{"compound": "YIrSn (001)", "space_group": "#62", "system": "thickness t = 15.9 Å", "method": "DFT-r2SCAN", "specific surface energy [J/m²]": 1.45}
{"compound": "ordered GaSe0.75S0.25", "space_group": "#8", "system": "atomically thin sheet, 1 monolayer", "method": "SevenNet-l3i5+D3(BJ) (machine-learned potential)", "energy of cleavage [J/m²]": 0.31}
{"compound": "MnNiSe4", "space_group": "C2/m", "method": "rev-vdW-DF2", "magnetic moment [Bohr magnetons per atom]": 0.40}
{"compound": "CaIrP", "space_group": "#109", "method": "SevenNet-l3i5 (machine-learned potential)", "formation energy per atom [eV per atom]": -0.91}